Computed values

[Ru(OH)4(H2O)2](aq), oct., spin mult. 3
functional: ωB97M-V/SMD//B3LYP-D4 with 12 explicit outer waters
avg. total IAO charge on outer H₂O: -0.05 e

the reaction Sc(MeCp)* → Sc(cyclo[C(CH2)CHCHCHCH])* + H* on Al/Sc-terminated Al3Sc(111)
functional: harmonic transition-state theory on r²SCAN+rVV10//rev-vdW-DF2
remark: the same calculation in rev-vdW-DF2 missed its lab check on barriers; the barrier may be too low, as DFT didn't follow the whole path
200 °C forward rate constant, log10(k/s⁻¹): 2.7
300 °C forward rate constant, log10(k/s⁻¹): 4.4
400 °C forward rate constant, log10(k/s⁻¹): 5.7
base-10 logarithm of the per-site reverse rate constant in s⁻¹ at 300 °C and unit coverages: 6.0

reactant complex of the gas-phase reaction Mo(cyclo[CH2CHCHCHCHCHCH])(CO)2 + cyclo[NHSiH2NHSiH2] → MoH(cyclo[CH2CHCHCHCHCHCH])(cyclo[NSiH2NHSiH2])(CO)2, singlet; second reactant: a molecular model of a silazane ring of two Si; surface modeled: silicon nitride
functional: PBE0-D3(BJ)//ωB97X-D3(BJ)
remark: not checked against measurements; a structure keeps a stray imaginary mode
enthalpy change from the free reactants at 298 K: -124.9 kJ mol⁻¹

α-quartz SiO2 (P3221), interstitial Ir, net spin 0 μB at charge -1 and 1 μB at charge -2, in a metastable form at charge -2
functional: DD-r²SCAN
remark: one vibration describes it poorly; the carrier changes its orbital on the way; such barriers missed their lab check, and real ones can be far lower
classical barrier for electron capture at charge state -1 (configuration-coordinate diagram): 0.70 eV